Calculated properties

the reaction [Ga(CH3N5)(OH)(H2O)4]²⁺ + CH2N5⁻ ⇌ [Ga(CH3N5)2(OH)2(H2O)2]⁺ + H2O in aqueous solution (ligand, in any protonation state: 5-aminotetrazolate) was studied in r2SCAN-D4/SMD//B3LYP-D4 with 12 explicit outer waters (remark: the same calculation in ωB97M-V/SMD missed its lab check; the method's mean absolute error on like measurements is 1.9 log units; a structure keeps a stray imaginary mode), where its log10 of the binding constant at 25 °C equals 2.2. Within ωB97M-V/SMD//B3LYP-D4 with no outer waters, the aqueous equilibrium [Cu(H2O)4]⁺ + C2O4²⁻ ⇌ [Cu(C2O4)(H2O)]⁻ + 3 H2O (ligand, in any protonation state: oxalate) (remark: this method missed its lab check; the method's mean absolute error on like measurements is 8.1 log units) is found to have a log10 of the binding constant at 25 °C of 10.6 and a standard Gibbs energy of reaction at 25 °C of -60.4 kJ/mol. the binding of the C3H6NO3⁻ anion to [Co(H2O)6]²⁺ yielding [Co(C3H6NO3)(H2O)4]⁺ + 2 H2O in water (ligand, in any protonation state: L-serinate) was studied in ωB97M-V/C-PCM//B3LYP-D4 with no outer waters (remark: the same calculation in ωB97M-V/SMD missed its lab check), where its log10 of the binding constant at 25 °C equals 17.1. Within ωB97M-V/SMD//B3LYP-D4 with 12 explicit outer waters, the reaction [AlF2(H2O)4]⁺ + F⁻ ⇌ [AlF3(H2O)3] + H2O in aqueous solution (remark: this method missed its lab check; the method's mean absolute error on like measurements is 1.8 log units) is found to have a log10 of the binding constant at 25 °C of 4.6 and a standard Gibbs energy of reaction at 25 °C of -26.3 kJ/mol. Within DLPNO-CCSD(T)/CBS//B3LYP-D4 plus ωB97M-V/SMD solvation with no outer waters, the aqueous-phase reaction [Sn(H2O)5]²⁺ + C3H4N2 → [Sn(C3H4N2)(H2O)3]²⁺ + 2 H2O (ligand, in any protonation state: imidazole) (remark: the same calculation in ωB97M-V/SMD missed its lab check; the method's mean absolute error on like measurements is 9.5 log units) is found to have a log10 of the binding constant at 25 °C of 6.6. Within r2SCAN-D4/SMD//B3LYP-D4 with 12 explicit outer waters, the binding of the C3H3N2⁻ anion to [Cd(H2O)7]²⁺ yielding [Cd(C3H4N2)(OH)(H2O)4]⁺ + 2 H2O in water (ligand, in any protonation state: imidazole) (remark: the same calculation in ωB97M-V/SMD missed its lab check; the method's mean absolute error on like measurements is 1.9 log units) is found to have a log10 of the binding constant at 25 °C of 12.1. Within r2SCAN-D4/SMD//B3LYP-D4 with 12 explicit outer waters, the binding of the C5H7O2⁻ anion to [Ba(H2O)9]²⁺ yielding [Ba(C5H7O2)(H2O)6]⁺ + 3 H2O in water (ligand, in any protonation state: acetylacetonate) (remark: the same calculation in ωB97M-V/SMD missed its lab check; the method's mean absolute error on like measurements is 1.9 log units) is found to have a log10 of the binding constant at 25 °C of 2.4. the aqueous-phase conversion of [Sc(H2O)7]³⁺ to [Sc(C5H7O2)(H2O)5]²⁺ by uptake of C5H7O2⁻ and loss of 2 H2O (ligand, in any protonation state: acetylacetonate) was studied in PBE0-D3(BJ)/SMD//B3LYP-D4 with 12 explicit outer waters (remark: the same calculation in ωB97M-V/SMD missed its lab check; the method's mean absolute error on like measurements is 2.2 log units), where its log10 of the binding constant at 25 °C equals 11.3.